Calculated properties

compound  method  remark  energy of the substitutional C above the most stable state of C there [eV]  energy of the interstitial C above the most stable state of C there [eV]
carbon grain boundary diffusion in fcc iridium at the Σ9 (114)[11̄0] symmetric tilt GB  DFT-r2SCAN  this method missed its lab check  1.26  0.00